Computed values

Task: estimate the LAK on r2SCAN geometries result for an In atom (neighbours O at 2.05, 2.13 and 2.21 Å; nearest metal Zn at 2.95 Å; 2.86 Å from the defect) with the most spin in its sphere at an O vacancy holding one H (charge 0; as H on metal; the missing O was bonded to 2 In and 1 Zn; nearest metals Zn at 1.9 Å, In at 2.1 Å, In at 2.9 Å, In at 3.2 Å and In at 3.4 Å) in a-In-Zn-O (cation ratio In:Zn = 1:1) (remark: a learned potential made the glass; it may ionize in a larger cell; this form is never the stable one in HSE06).
Answer: s-orbital spin population in the atom's PAW sphere 0.241 electrons, p-electron spin moment of the atom within its PAW sphere 0.106 electrons and local d spin magnetization in the PAW sphere -0.014 electrons

Task: estimate the r2SCAN meta-GGA result for a Zn atom (neighbours O at 1.94, 2.02, 2.06 and 2.10 Å; nearest metal Zn at 2.93 Å; 4.0 Å from the defect) at an O vacancy holding one H (charge 0; as H on metal; the missing O was bonded to 2 In and 2 Zn; nearest metals Zn at 1.8 Å, Zn at 2.1 Å, In at 2.5 Å, In at 2.8 Å and In at 3.1 Å) in a-In-Zn-O (cation ratio In:Zn = 2:1) (remark: a learned potential made the glass; it may ionize in a larger cell; this form is never the stable one in HSE06).
Answer: s-orbital spin population in the atom's PAW sphere 0.007 electrons, p-electron spin moment of the atom within its PAW sphere 0.013 electrons and local d spin magnetization in the PAW sphere 0.011 electrons

Task: estimate the LAK on r2SCAN geometries result for an O atom (neighbours Ga at 1.81 Å (which has 3 O), Zn at 1.95 Å (4 O), In at 2.08 Å (6 O); 3.07 Å from the defect) at an O vacancy holding one H (charge 0; as H on metal; the missing O was bonded to 2 Ga and 1 Zn; nearest metals Ga at 1.7 Å, Ga at 1.8 Å, Zn at 2.0 Å, Zn at 3.8 Å and In at 3.8 Å) in amorphous InGaZnO4 (remark: a learned potential made the glass; it may ionize in a larger cell; this form is never the stable one in HSE06).
Answer: s-orbital spin population in the atom's PAW sphere 0.004 electrons and p-electron spin moment of the atom within its PAW sphere 0.043 electrons

Q: What does HSE06 on r2SCAN geometries give for a Zn atom (neighbours O at 1.92, 1.95 and 2.04 Å; nearest metal Zn at 2.66 Å; 1.81 Å from the defect) with the most spin in its sphere at an O vacancy holding one H (charge 0; as H on metal; the missing O was bonded to 4 Zn; nearest metals Zn at 1.5 Å, Zn at 1.6 Å, Zn at 1.8 Å, Zn at 2.4 Å and Zn at 3.5 Å) in a-Ga-Zn-O (cation ratio Ga:Zn = 1:2) (remark: a learned potential made the glass; this form is never the stable one in HSE06)?
A: The s-orbital spin population in the atom's PAW sphere is 0.086 electrons, the p-electron spin moment of the atom within its PAW sphere is 0.074 electrons and the local d spin magnetization in the PAW sphere is 0.001 electrons.

Task: estimate the r2SCAN meta-GGA result for an H atom (neighbours Zn at 1.57 Å (which has 3 O), Zn at 1.74 Å (3 O); nearest O at 2.41 and 2.48 Å) at an O vacancy with one H 2.0 Å away (charge 0; as H on metal; the missing O was bonded to 4 Zn; the metals nearest to the vacant site are Zn at 1.9 Å, Zn at 1.9 Å, Zn at 2.3 Å, Zn at 2.4 Å and Zn at 3.4 Å) in a-In-Zn-O (cation ratio In:Zn = 1:5) (remark: a learned potential made the glass; it may ionize in a larger cell; this form is never the stable one in HSE06).
Answer: s-orbital spin population in the atom's PAW sphere 0.013 electrons

Task: estimate the LAK on r2SCAN geometries result for an H atom (neighbours Ga at 1.57 Å (which has 3 O); nearest O at 2.39 and 2.70 Å) at an O vacancy holding one H (charge 0; as H on metal; the missing O was bonded to 3 Ga; nearest metals Ga at 1.8 Å, Ga at 2.1 Å, Ga at 2.3 Å, Zn at 2.8 Å and Ga at 3.1 Å) in amorphous In-Ga-Zn oxide (In:Ga:Zn = 1:4:1) (remark: a learned potential made the glass; this form is never the stable one in HSE06).
Answer: s-orbital spin population in the atom's PAW sphere 0.001 electrons

Task: estimate the r2SCAN meta-GGA result for an In atom (neighbours O at 2.06, 2.10, 2.13, 2.13 and 2.17 Å; nearest metal Zn at 2.87 Å; 6.23 Å from the defect) at an O vacancy holding one H (charge 0; as H on metal; the missing O was bonded to 2 In and 1 Ga; nearest metals Ga at 1.8 Å, In at 2.4 Å, In at 2.5 Å, Ga at 3.1 Å and Zn at 3.2 Å) in a-In–Ga–Zn–O with cation ratio In:Ga:Zn = 3:1:2 (remark: a learned potential made the glass; it may ionize in a larger cell; this form is never the stable one in HSE06).
Answer: s-orbital spin population in the atom's PAW sphere 0.003 electrons, p-electron spin moment of the atom within its PAW sphere 0.001 electrons and local d spin magnetization in the PAW sphere 0.001 electrons

Task: estimate the HSE06 on r2SCAN geometries result for a Ga atom (neighbours O at 1.84, 1.90 and 1.91 Å; nearest metal In at 3.03 Å; 1.87 Å from the defect) with the most spin in its sphere at an O vacancy with one H 2.2 Å away (charge 0; as H on metal; the missing O was bonded to 2 In and 1 Ga; the metals nearest to the vacant site are In at 1.7 Å, Ga at 1.9 Å, In at 2.9 Å, Zn at 3.2 Å and In at 3.4 Å) in a-In–Ga–Zn–O with cation ratio In:Ga:Zn = 3:1:1 (remark: a learned potential made the glass; it may ionize in a larger cell; this form is never the stable one in HSE06).
Answer: s-orbital spin population in the atom's PAW sphere 0.061 electrons, p-electron spin moment of the atom within its PAW sphere 0.066 electrons and local d spin magnetization in the PAW sphere 0.010 electrons

Q: What does r2SCAN meta-GGA give for an O atom (neighbours Ga at 1.88 Å (which has 5 O), Ga at 1.91 Å (3 O), Ga at 1.99 Å (6 O); 3.51 Å from the defect) at an O vacancy holding one H (charge 0; as H on metal; the missing O was bonded to 3 Ga; nearest metals Ga at 2.0 Å, Ga at 2.0 Å, Ga at 2.1 Å, Ga at 3.2 Å and Ga at 3.4 Å) in amorphous Ga-Zn oxide (Ga:Zn = 5:1) (remark: a learned potential made the glass; it may ionize in a larger cell; this form is never the stable one in HSE06)?
A: The s-orbital spin population in the atom's PAW sphere is 0.011 electrons and the p-electron spin moment of the atom within its PAW sphere is 0.040 electrons.

Q: What does HSE06 on r2SCAN geometries give for a Zn atom (neighbours O at 1.97, 1.97, 2.10 and 2.10 Å; nearest metal Ga at 2.84 Å; 3.76 Å from the defect) at an O vacancy holding one H (charge 0; as H on metal; the missing O was bonded to 2 Ga and 1 Zn; nearest metals Zn at 1.7 Å, Ga at 1.8 Å, Ga at 2.2 Å, Zn at 3.8 Å and Zn at 3.8 Å) in a-Ga-Zn-O (cation ratio Ga:Zn = 2:1) (remark: a learned potential made the glass; the structure isn't a minimum in HSE06; it may ionize in a larger cell; this form is never the stable one in HSE06)?
A: The s-orbital spin population in the atom's PAW sphere is 0.007 electrons, the p-electron spin moment of the atom within its PAW sphere is 0.002 electrons and the local d spin magnetization in the PAW sphere is 0.003 electrons.

Q: What does r2SCAN meta-GGA give for an H atom (neighbours Ga at 1.69 Å (which has 3 O), Zn at 1.83 Å (4 O); nearest O at 2.60 and 2.81 Å) at an O vacancy holding one H (charge 0; as H on metal; the missing O was bonded to 1 Ga and 2 Zn; nearest metals Ga at 1.7 Å, Zn at 2.0 Å, Zn at 2.1 Å, Ga at 2.9 Å and Zn at 3.3 Å) in a-Ga-Zn-O (cation ratio Ga:Zn = 1:1) (remark: a learned potential made the glass; it may ionize in a larger cell; this form is never the stable one in HSE06)?
A: The s-orbital spin population in the atom's PAW sphere is 0.029 electrons.

Task: estimate the r2SCAN meta-GGA result for a Ga atom (neighbours O at 1.82, 1.87, 1.97 and 1.98 Å; nearest metal Ga at 2.67 Å; 3.84 Å from the defect) at an O vacancy (charge +1; the missing O was bonded to 3 Ga; nearest metals Ga at 1.9 Å, Ga at 2.2 Å, Ga at 3.1 Å, Ga at 3.1 Å and Ga at 3.2 Å) in Ga<sub>2</sub>O<sub>3</sub> (amorphous) (remark: a learned potential made the glass; this form is never the stable one in HSE06).
Answer: s-orbital spin population in the atom's PAW sphere 0.039 electrons, p-electron spin moment of the atom within its PAW sphere 0.044 electrons and local d spin magnetization in the PAW sphere 0.013 electrons